First-principles data

## Al2GaInSb4 (P-42m)
HISS results
electronic DOS in a window of about ±0.4 eV centered on the Fermi energy: 0.328 states/eV per atom

## In7As5Sb2 (Immm), neutral In vacancy (site 2 of 4), 28-atom cell
HSE06 results
electronic DOS in a window of about ±0.4 eV centered on the Fermi energy: 0.484 states/eV per atom

## AgIrZrSc (F-43m), neutral Zr_{Ag}, 32-atom supercell
r²SCAN results
electronic DOS in a window of about ±0.4 eV centered on the Fermi energy: 0.745 states/eV per atom

## Fe2Lu (P6_3/mmc), neutral V_{Lu}, 36-atom supercell
r²SCAN results
electronic DOS in a window of about ±0.4 eV centered on the Fermi energy: 0.813 states/eV per atom
spin polarization near the Fermi level: -48.94 %
cell spin magnetic moment: 46.03 μB
maximum spin magnetic moment on a single atom: 2.351 μB

## Rh5Ba2Ge4 (Fmmm)
PBEsol results
electronic DOS in a window of about ±0.4 eV centered on the Fermi energy: 0.408 states/eV per atom

## Ni2Ag2Cu2Al9 (P3m1)
PBEsol results
electronic DOS in a window of about ±0.4 eV centered on the Fermi energy: 0.238 states/eV per atom

## Mo3Ir (Pm-3n), In substituting for Ir, 1 in 8
LDA results
electronic DOS in a window of about ±0.4 eV centered on the Fermi energy: 1.032 states/eV per atom

## Zr4BN2 (P2_1/m)
MVS results
remark: doubtful: the average over energy may be far from the value at the Fermi level itself, and can even change the other way
electronic DOS in a window of about ±0.4 eV centered on the Fermi energy: 0.384 states/eV per atom

## BaSrPdAl (R3m), In substituting for Al, 1 in 7
rev-vdW-DF2 results
electronic DOS in a window of about ±0.4 eV centered on the Fermi energy: 0.873 states/eV per atom

## NbS2 (niobium(IV) sulfide) (P-6m2)
r2SCAN+D3(BJ) results
electronic DOS in a window of about ±0.4 eV centered on the Fermi energy: 0.700 states/eV per atom

## SnSi5C3Ge3 (Pmm2)
SG4 results
electronic DOS in a window of about ±0.4 eV centered on the Fermi energy: 0.122 states/eV per atom

## Sr3Zn2Sn4 (C2/m)
BEEF-vdW results
electronic DOS in a window of about ±0.4 eV centered on the Fermi energy: 0.272 states/eV per atom

## MoNbSe4 (R3m)
v2-sregTM results
electronic DOS in a window of about ±0.4 eV centered on the Fermi energy: 0.402 states/eV per atom

## Sn3TeSe3 (P2_1/m)
PBEsol results
electronic DOS in a window of about ±0.4 eV centered on the Fermi energy: 0.384 states/eV per atom

## hexagonal GaTe (P63/mmc), Cl substituting for Ga, 1 in 16
HSE06+D3(BJ) results
electronic DOS in a window of about ±0.4 eV centered on the Fermi energy: 0.146 states/eV per atom

## ZnPdMgBa (R3m)
PBEsol results
electronic DOS in a window of about ±0.4 eV centered on the Fermi energy: 0.552 states/eV per atom